Computed values

compound & symmetry & system & method & result \\
\hline
(101) AlGaSrSe4 surface & P4/nbm, tetragonal & 7.2 Å thick film & HSE06 hybrid DFT & calculated E$_{g}$^dir 2.919 eV \\
beryllium zinc telluride BeZnTe$_{2}$ & Cm & - & HSE06 hybrid DFT & volume per atom 25.5 Å³ per atom \\